Simulation summary

Within r2SCAN+D3(BJ)-ATM, the (1 0 0) facet of In3GaP4 (I-42m, no. 121) (thickness t = 11.5 Å) is found to have an electron affinity of 4.03 eV. Within HSE06, La2C2O (C2/c, no. 15) (remark: doubtful: it includes the strain energy of another functional's geometry) is found to have a formation energy of -1.28 eV/atom. Ca4PdN2 (Cmcm, no. 63) was studied in HSE06, where its lattice constant a equals 3.694 Å, its lattice constant b equals 12.11 Å and its lattice constant c equals 12.34 Å. Within HSE06, the (001) surface of CaCu2In (Pmma) (14.3 Å film) is found to have a work function of 3.51 eV. Within r2SCAN, Hf_Am in RbAmCO5 (P63/mmc, no. 194) (substitution level 1/6) (remark: doubtful) is found to have a density of states within about 0.4 eV of the Fermi level of 0.203 states/eV per atom and a spin polarisation near the Fermi level of 97.61 %. Within r2SCAN, Mg2Cd2Se3Te (C2) is found to have a calculated widest gap near the Fermi level of 1.983 eV and a calculated gap between filled and empty levels of 1.983 eV. The (001) surface of ScGa2AlO6 (C2/c) (5.2 Å film) was studied in HISS, where its calculated smallest direct gap equals 5.325 eV. Within r2SCAN, the (1 0 0) facet of Hf2Co2Au (P4/mbm, no. 127) (thickness t = 3.5 Å) (remark: doubtful) is found to have a spin polarisation near the Fermi level of -12.15 %.